First-principles data

compound	case	functional	remark	result
wurtzite AlN with Mg on 8.33% of the cation sites and V on 4.17% of the cation sites	stress-free, one quasi-random Al42Mg4V2N48 cell, uniform polarization reversal through the layered hexagonal structure	DFT (PBEsol)	not checked against measurements	switching barrier 147.8 meV per formula unit; energy of the reversed state relative to the start, with the dopants left in place 4.3 meV per formula unit; spontaneous polarization (half the charge switched along c) 130.4 μC/cm²
polar o-ZrO2 with 6.25% of the cations replaced by La and 1.56% of the O sites left vacant as compensation	(111) film, -1% biaxial strain, Zr30La2O63 SQS cell, homogeneous polarization switching with polar and spacer layers interchanged	r2SCAN+rVV10	not checked against measurements	switching barrier 39.3 meV per formula unit; energy of the reversed state relative to the start, with the dopants left in place 29.9 meV per formula unit; spontaneous polarization (half the charge switched along c) 47.4 μC/cm²; spontaneous polarization (normal to the film) 27.9 μC/cm²